Calculated properties

| formula | symmetry | system | method | remark | result |
|---|---|---|---|---|---|
| hexagonal La2O3 | P-3m1 | Bi on La's site, net spin 0 μB at charge +2 and 1 μB at charge +1 | r²SCAN | one charge is never the lowest (negative U); such energies were too low in their lab check | vertical PL energy, conduction band electron captured by the defect at q = +2 1.77 eV |
| monoclinic zirconia | - | gold incorporated on the zirconium sublattice, μ$_{tot}$(q = -2) = 1 μB, μ$_{tot}$(q = -3) = 0 μB, q = -2 in a metastable atomic configuration | HISS | it has rearranged away from the named sites; such values missed their lab check | vertical PL energy, conduction band electron captured by the defect at q = -2 0.70 eV; vertical photoionisation energy for electron release from charge state -3 4.34 eV |
| beta-silicon nitride | - | carbon incorporated on the silicon sublattice next to boron incorporated on the silicon sublattice, μ$_{tot}$(q = +1) = 2 μB, μ$_{tot}$(q = 0) = 1 μB, q = +1 in a metastable atomic configuration | HISS | such values missed their lab check | vertical PL energy, conduction band electron captured by the defect at q = +1 4.64 eV; vertical photoionization energy for hole emission from charge state +1 1.98 eV |
| ordered Hf$_{0.5}$Zr$_{0.5}$O$_2$ | #7 | oxygen vacancy next to magnesium incorporated on the hafnium sublattice, O site, CN = 2 Hf + 2 Zr, ⟨d⟩ = 2.19 Å, M = 1 μB (q = -1) and 0 μB (q = -2), metastable geometry for q = -1 | HISS | such values missed their lab check | vertical PL energy, conduction band electron captured by the defect at q = -1 0.52 eV; vertical photoionisation energy for electron release from charge state -2 2.49 eV |
| gallium nitride | - | gallium vacancy next to oxygen incorporated on the nitrogen sublattice, total magnetic moment 1 μB for q = -1 and 0 μB for q = -2 | DD-r2SCAN | such values missed their lab check | vertical PL energy, conduction band electron captured by the defect at q = -1 0.87 eV; vertical photoionisation energy for electron release from charge state -2 2.17 eV; vertical emission energy for radiative capture of a hole by the defect in charge state -2 1.52 eV; vertical photoionization energy for hole emission from charge state -1 2.82 eV |
| silicon | - | sulfur substitutional next to a sulfur substitutional, total magnetic moment 1 μB for q = +1 and 0 μB for q = 0 | HSE | depends on the cell's size; such energies were too low in their lab check | vertical PL energy, conduction band electron captured by the defect at q = +1 0.09 eV; vertical photoionisation energy for electron release from charge state 0 0.12 eV; vertical emission energy for radiative capture of a hole by the defect in charge state 0 1.02 eV; vertical photoionization energy for hole emission from charge state +1 1.04 eV |
| baddeleyite-type hafnium oxide | - | oxygen vacancy next to carbon incorporated on the oxygen sublattice, at O sites with 4 Hf neighbors (average 2.20 Å) and 3 Hf neighbors (average 2.08 Å), spin moment 1 μB in the +3 charge state and 0 μB in the +2 charge state, with the +3 charge state in a metastable structure | HISS | it has rearranged away from the named sites; one charge is never the lowest (negative U); the host also self-traps holes; such values missed their lab check | vertical emission energy for radiative capture of a hole by the defect in charge state +2 1.58 eV; vertical photoionization energy for hole emission from charge state +3 3.77 eV |
| 4H-silicon carbide | #186 | carbon vacancy next to aluminum incorporated on the silicon sublattice, at the hexagonal C site and the quasi-cubic Si site, total magnetic moment 0 μB (charge +1) and 1 μB (charge 0), metastable state of charge +1 | DD-r2SCAN | such values missed their lab check | vertical PL energy, conduction band electron captured by the defect at q = +1 1.02 eV; vertical photoionisation energy for electron release from charge state 0 1.96 eV; vertical emission energy for radiative capture of a hole by the defect in charge state 0 1.55 eV; vertical photoionization energy for hole emission from charge state +1 2.48 eV |
| β-gallium oxide | - | oxygen vacancy next to lithium incorporated on the gallium sublattice, with the Ga site 6-coordinated by O (⟨d⟩ = 2.00 Å) and the O site 3-coordinated by Ga (⟨d⟩ = 1.87 Å), net spin moment 1 μ_B at q = -1, 0 μ_B at q = -2, q = -1 metastable | DD-r2SCAN | one charge is never the lowest (negative U); such values missed their lab check | vertical PL energy, conduction band electron captured by the defect at q = -1 0.63 eV; vertical photoionisation energy for electron release from charge state -2 3.55 eV |
| cubic yttrium oxide | #206 | copper incorporated on the yttrium sublattice, 6-coordinate Y site, mean Y–O bond length 2.28 Å, spin-only moments 1 μB (charge +1) and 2 μB (charge 0), charge +1 in a higher-lying local minimum | HISS | may be a broken-symmetry spin state; such values missed their lab check | vertical PL energy, conduction band electron captured by the defect at q = +1 4.04 eV |
| h-BN | P63/mmc | N on B's site, net spin 0 μB at charge +2 and 1 μB at charge +1 | r²SCAN | one charge would lose its carrier to a band; such energies were too low in their lab check | vertical PL energy, conduction band electron captured by the defect at q = +2 4.47 eV; vertical photoionization energy for hole emission from charge state +2 0.31 eV |
| diamond-cubic Ge | Fd-3m | B on Ge's site next to S on Ge's site, net spin 0 μB at charge +1 and 1 μB at charge 0 | r²SCAN | such energies were too low in their lab check | vertical PL energy, conduction band electron captured by the defect at q = +1 0.24 eV; vertical photoionization energy for hole emission from charge state +1 0.21 eV |
| α-Al2O3 | R-3c | N on O's site next to a vacancy of O, net spin 1 μB at charge 0 and 0 μB at charge -1 | HISS | such values missed their lab check | vertical PL energy, conduction band electron captured by the defect at q = 0 2.35 eV; vertical photoionisation energy for electron release from charge state -1 5.80 eV; vertical emission energy for radiative capture of a hole by the defect in charge state -1 3.65 eV; vertical photoionization energy for hole emission from charge state 0 7.09 eV |
| aluminum nitride | - | iridium incorporated on the aluminum sublattice, total magnetic moment 1 μB for q = +1 and 2 μB for q = 0 | HSE | such energies were too low in their lab check | vertical PL energy, conduction band electron captured by the defect at q = +1 2.57 eV; vertical photoionisation energy for electron release from charge state 0 4.00 eV; vertical emission energy for radiative capture of a hole by the defect in charge state 0 1.59 eV; vertical photoionization energy for hole emission from charge state +1 3.03 eV |
| zinc-blende ZnS | F-43m | Ge on Zn's site, net spin 0 μB at charge +2 and 1 μB at charge +1 | HISS | such values missed their lab check | vertical PL energy, conduction band electron captured by the defect at q = +2 0.94 eV; vertical photoionisation energy for electron release from charge state +1 2.77 eV; vertical emission energy for radiative capture of a hole by the defect in charge state +1 1.15 eV; vertical photoionization energy for hole emission from charge state +2 2.98 eV |
| rutile (titanium dioxide) | - | gold incorporated on the titanium sublattice, total magnetic moment 0 μB for q = +1 and 1 μB for q = 0 | HISS | one charge is never the lowest (negative U); depends on the cell's size; the host also self-traps holes; a lower state was found; such values missed their lab check | vertical emission energy for radiative capture of a hole by the defect in charge state 0 0.96 eV; vertical photoionization energy for hole emission from charge state +1 3.41 eV |